Computed values

DFT (LDA) run on Hf2ZrTiS8 (space group P-42m) (remark: doubtful) finished: hole effective mass (harmonic mean over directions) = 0.719 m_e
DFT-PBE run on KLi2PS4 (space group I-42m) finished: hole effective mass (harmonic mean over directions) = 2.363 m_e, polycrystalline shear modulus in the Voigt-Reuss-Hill approximation = 16.09 GPa, Young's modulus (Voigt–Reuss–Hill average) = 40.65 GPa, c11 = 55.03 GPa, c12 = 24.97 GPa